First-principles data

Compound & Case & Theory & Average length of the stretching bonds [Å] \\
\hline
α-cristobalite SiO2(101) slab bearing 4.9 single silanols (≡Si-OH) per square nanometer of surface & band of the O-H stretch of hydrogen-bonded OH bonded to Hf and Si (one mode per cell) at the reacting site before the step O-HfCl3* + glycol → O-HfCl2(OCH2CH2OH)* + HCl (earlier: HfCl4 binds at O-H and loses Cl as HCl), cell covering 1.6 square nanometres & DFT-PBEsol & 0.998 \\